Calculated properties

crystal  symmetry  system  theory  remark  magnetic moment [μB/atom]
monoclinic Fe2P2O7  C2/m, monoclinic  (0 1 0) face, film thickness 4.0 Å  HSE06 hybrid DFT  -  0.73
IrCoCuAl  -  (110) film, about 8 Å thick, with Ga for the outermost Al  HSE03  -  0.47
intermetallic FeRh2Al8  -  thin film exposing the (001) face, thickness t ≈ 11 Å (ordered-cell indices), Si substitution at the outermost Al sites  DFT (PBEsol)  -  0.16
monoclinic manganese tantalum sulfide MnTa2S6  C2/m, monoclinic  -  DFT-LDA  -  0.13
orthorhombic magnesium vanadium oxide MgVO3  Cmcm, orthorhombic  (0 1 0) face, film thickness 10.1 Å  HSE06 hybrid DFT  -  0.20
Pd2NiAu  R-3m  (11-20) surface, 4.1 Å film  AM05  -  0.36
intermetallic SrLa2Cu6  -  thin film exposing the (10-10) face, thickness ≈ 13 Å, indexed as {11-20} in the underlying hexagonal cell, Li substituted for the outermost Cu  WC  -  0.00
orthorhombic intermetallic Ir6NiGa5  Immm, orthorhombic  -  DFT (PBEsol)  -  0.07
Mn4VFeAl2  P4/mmm  -  mBEEF  doubtful  1.36
tetragonal YMn2GeSi  I4mm, tetragonal  -  DFT-LDA  -  0.66
orthorhombic intermetallic Ni3Cu  Imm2, orthorhombic  (1 0 0) face, film thickness 6.1 Å  DFT (PBEsol)  -  0.46
trigonal intermetallic RhCo3Pt2  P-3m1, trigonal  (10-10) face, film thickness 4.6 Å  SOGGA  -  1.27